{"compound": "the aqueous cleavage of the Si-H bond of SiH3-H by water", "system": "3 further explicit waters, in pure water, direct path with no adduct", "method": "LC-ωPBE-D3(BJ)/SMD//B3LYP-D4", "remark": "this method missed its lab check; the change with temperature is unreliable", "log10 of the per-bond transition state theory rate in s⁻¹ at 80 °C in pure H2O": -7.0, "log10 of the per-bond transition state theory rate in s⁻¹ at 160 °C in pure H2O": -4.7}
{"compound": "K–Co pair (neutral atoms, isolated)", "system": "unrestricted formalism, lowest electronic state obtained", "method": "scalar-relativistic r²SCAN", "twice the total spin projection (2S_z) at 0.5 Å": 2, "twice the total spin projection (2S_z) at 0.6 Å": 0.00, "twice the total spin projection (2S_z) at 0.7 Å": 0.00, "twice the total spin projection (2S_z) at 0.8 Å": 0.00, "twice the total spin projection (2S_z) at 0.9 Å": 0.00, "twice the total spin projection (2S_z) at 1 Å": 0.00}
{"compound": "rutile-based superlattice of TiO2 and ZrO2 layered parallel to the (001) plane", "system": "2 and 1 cation planes in turn, stress-free, space group Cmcm, the ideal rutile cell's axes a ≤ b, single domain at 0 K and fixed strain", "method": "LDA", "remark": "the same calculation in r2SCAN+rVV10 missed its lab check; the rutile cell can't hold a distortion that may lower it; undoped rutile TiO2 comes out much too soft", "out-of-plane dielectric constant between fields of ±1 MV/cm": 99.6, "change in cross-plane polarization from 0 to 1 MV/cm [μC/cm2]": 8.73, "W_st (1 MV/cm, E ⊥ layers) [J/cm³]": 4.33}
{"compound": "Si", "system": "S_Si defect, spin magnetic moments of 1 and 0 μB in charge states +1 and 0, respectively", "method": "r2SCAN", "generalized coordinate change ΔQ, charge states +1/0 [amu^½ Å]": 0.32, "ΔR_max between charge states +1 and 0 [Å]": 0.02}
{"compound": "clean copper (111) surface", "system": "tricarbonyl(2,3-dimethylbutadiene)ruthenium adsorbed on a full inhibitor layer of pyridine (bound by pyridine → C5H4N* + ½ H2; 4.7 per nm²), 1.48 nm² surface unit cell, gas-phase pressure of 10 Pa", "method": "transition-state theory on rev-vdW-DF2//r²SCAN+rVV10", "remark": "not checked against measurements; with estimated vibrations", "log10 of the equilibrium fractional coverage of the molecular (non-dissociated) precursor state at 250 °C, ignoring its reactions": -11.1}
{"compound": "reaction SiHCl3(a) → SiHCl2(a) + Cl(a) on RhSi(011) in the MnP structure with Si termination (axes b < a < c)", "method": "RPBE//rev-vdW-DF2", "remark": "not checked against measurements", "reaction energy with each species adsorbed separately [eV]": -1.20}
{"compound": "an isolated pair of neutral Zr and Au atoms", "system": "lowest electronic state found, classical scattering by the repulsive part of the potential, by centre-of-mass energy", "method": "scalar-relativistic PBE0", "remark": "not checked against measurements", "σ_MT(E = 100 eV) [Å²]": 5.14, "σ_MT(E = 300 eV) [Å²]": 3.39, "σ_MT(E = 1000 eV) [Å²]": 1.99, "σ_MT(E = 3000 eV) [Å²]": 1.11}
{"compound": "gas-phase reaction e + GaFBr → GaBr + F⁺ + 2e", "method": "B2GP-PLYP-D3(BJ)//ωB97X-D3(BJ)", "remark": "not checked against measurements", "E_th (thermochemical, 0 K) [eV]": 20.52}
{"compound": "T-phase (P42/nmc) ZrO2 (110) film with 8 layers of metal ions and vacuum on both sides", "system": "(a, b, c) = (3.6, 3.6, 5.2) Å for indexing, 2:1 F-for-O exchange on both faces, 2 O replaced per face per 26 Å² cell", "method": "LDA on r²SCAN+rVV10 geometries", "remark": "not checked against measurements", "ΔE_bulk of the parent phase relative to the m-phase (P21/c) [meV per cation]": 54.7}
{"compound": "loss of CF3 from SiH(CF3) to give SiH in the gas phase", "method": "PBE0-D3(BJ)//ωB97X-D3(BJ)", "remark": "not checked against measurements", "0 K bond dissociation energy [eV]": 2.84}
{"compound": "neutral Hg atom interacting with a second neutral Hg atom in vacuum", "system": "classical trajectories on the repulsive branch of the lowest potential curve found, at the stated c.m. energy", "method": "scalar-relativistic ωB97M-V", "remark": "not checked against measurements", "σ_MT(E = 100 eV) [Å²]": 6.30, "σ_MT(E = 300 eV) [Å²]": 4.14, "σ_MT(E = 1000 eV) [Å²]": 2.42, "σ_MT(E = 3000 eV) [Å²]": 1.40}
{"compound": "rutile-type TiO2 with 1 substitutional Pb on the Ti sublattice and 1 vacancy on the O sublattice per 16-formula-unit cell", "system": "stress-free Cm structure, most stable atomic arrangement found, ideal rutile cell setting (a ≤ b)", "method": "r²SCAN+rVV10", "remark": "not checked against measurements; the rutile cell is partly reconstructed; the rutile cell can't hold a distortion that may lower it; the cell is polar, so this may be a frozen ferroelectric's response; undoped rutile TiO2 comes out much too soft; includes local shifts around the defects", "ionic contribution to the polarization based on formal charges [μC/cm2]": 10.2}
{"compound": "amorphous 1:2:1 indium-gallium-zinc oxide", "system": "Ga atom (bonded to 5 O; 2.98 Å from the defect) at interstitial H (charge -1; as a hydroxyl; nearest metals Zn at 2.3 Å, Ga at 2.4 Å, Zn at 2.9 Å, In at 2.9 Å and Ga at 3.0 Å)", "method": "HSE06 on r²SCAN geometries", "remark": "such values missed their lab check; a learned potential made the glass; metals trap two of the electrons, and in HSE06 such forms are almost never as stable as charge +1; includes a lasting rearrangement of the glass", "⁷¹Ga quadrupolar coupling constant C_Q [MHz]": -12.1}
{"compound": "F at an interstitial site in amorphous Ga-Zn oxide (Ga:Zn = 5:1 at. ratio)", "system": "fluoride site in the -1 state, F bound to 2 Ga (1.96, 2.00 Å), E_F at the CB edge, ref. ½F2", "method": "HSE06", "remark": "a learned potential made the glass; not checked against measurements; one site in one model", "E_f (q = -1) [eV]": -3.61}
{"compound": "electron-impact ion-pair formation from gas-phase RuO2I giving RuO2⁺ and I⁻", "method": "B2GP-PLYP-D3(BJ)//ωB97X-D3(BJ)", "remark": "not checked against measurements", "E_th (thermochemical, 0 K) [eV]": 9.69}
{"compound": "In2O3 (amorphous)", "system": "reaction In-O + HF → In-F + H-O of one molecule with one In-O bond, one representative bond, d(In–O) = 2.14 Å, forming ∠In–O–In = 100° and 118°, attacked In bound to 6 O, leaving O to 3 In", "method": "r²SCAN+rVV10", "remark": "this method missed its lab check on reaction energies; a learned potential made the glass; other bonds change too; the search is unsure in glasses with a metal; the molecule falls apart with no barrier; the attacked bond doesn't fully break", "ΔE_r with respect to the isolated gas molecule and the empty glass host (exothermic if < 0) [eV]": -0.09}